Computed values

Within DFT-PBEsol, Li3OCl in Pm-3m, #221 (biaxial ε_∥ = +0.75%, (111) plane) is found to have a minimum optical phonon frequency ω_min at the Γ point (imaginary modes negative) of 143.1 cm^-1 and an average ε_∞ of 3.233.

Within MACE-MPA-0 (machine-learned potential), Ga2GeSiO7 in Cm, #8 is found to have a minimum optical phonon frequency ω_min at the Γ point (imaginary modes negative) of -34.33 cm^-1.

TaNbN2 in P-6m2 was studied in PET-OMat-S (machine-learned potential), where its minimum optical phonon frequency ω_min at the Γ point (imaginary modes negative) equals 170.3 cm^-1.

Fe3CoNi8 in Pmmm, #47 was studied in MEAM (force field), where its minimum optical phonon frequency ω_min at the Γ point (imaginary modes negative) equals 104.0 cm^-1.